Computed values

formula; system; theory; remark; segregation energy from a substitutional site in bulk Ru (negative if bound) (most stable site) [eV]
W solute at the (10-11)[1-210] symmetrical tilt grain boundary in hcp Ru; solute coverage of one atom per 0.66 nm²; RPBE; the same calculation in r2SCAN missed its lab check; -0.19